{"compound": "niobium cobalt antimonide (Nb4Co5Sb5)", "space_group": "I-4", "system": "Ti_{Nb} center, sublattice concentration 1/8", "method": "MS0", "remark": "doubtful", "net spin magnetization integrated over the cell [μ_B]": 1}
{"compound": "GeS2", "space_group": "I-42d", "system": "Zn_{Ge} center, sublattice concentration 1/10", "method": "DFT (PBEsol)", "remark": "doubtful: the moment doesn't fit the electron count, so bands are partly filled on this k-mesh", "net spin magnetization integrated over the cell [μ_B]": 1.4, "largest local magnetic moment (spin contribution) [μ_B]": 0.148}
{"compound": "Cs2RbInI4", "space_group": "P2/m", "system": "Te substituting for I (next to 3 Cs, 1 In and 2 Rb), 1 in 16", "method": "DFT (PBEsol)", "net spin magnetization integrated over the cell [μ_B]": 1, "largest local magnetic moment (spin contribution) [μ_B]": 0.256}
{"compound": "cesium calcium manganese chloride (CsCaMnCl6)", "space_group": "C2", "system": "O_{Cl} center (site 1 of 3), sublattice concentration 1/18", "method": "DFT (PBEsol)", "net spin magnetization integrated over the cell [μ_B]": 11, "largest local magnetic moment (spin contribution) [μ_B]": 3.565}
{"compound": "Sr2YAsO6", "space_group": "R-3", "system": "neutral Li_{i} center, supercell of 30 atoms", "method": "r²SCAN+D3(BJ)", "net spin magnetization integrated over the cell [μ_B]": 1, "largest local magnetic moment (spin contribution) [μ_B]": 0.240}
{"compound": "NaCu2H2Se2O10", "space_group": "C2/m", "system": "neutral O vacancy (site 1 of 4), 34-atom cell", "method": "PBEsol+SOC", "remark": "doubtful: the moment doesn't fit the electron count, so bands are partly filled on this k-mesh", "net spin magnetization integrated over the cell [μ_B]": 1.034, "largest local magnetic moment (spin contribution) [μ_B]": 0.259, "maximum absolute m_orb over all atomic sites [μ_B]": 0.012}
{"compound": "chalcopyrite CuBS2", "system": "Pb_{Cu} center, x_Pb = 10%", "method": "r²SCAN+rVV10", "remark": "doubtful", "net spin magnetization integrated over the cell [μ_B]": 0.262, "largest local magnetic moment (spin contribution) [μ_B]": 0.030}
{"compound": "cesium rubidium aluminum chloride (Cs2RbAlCl6)", "space_group": "Fm-3m", "system": "neutral Rb_{i} center, supercell of 30 atoms", "method": "r²SCAN+rVV10", "net spin magnetization integrated over the cell [μ_B]": 1, "largest local magnetic moment (spin contribution) [μ_B]": 0.456}